Computed values

Q: What does r2SCAN meta-GGA give for the (10-10) AuPt surface in No. 166 (4.1-Å-thick slab)?
A: The work function φ is 5.60 eV.

Q: What does DFT (PBE) give for the (100) SnAu2Te3 surface in No. 44 (9.1-Å-thick slab)?
A: The work function φ is 4.63 eV.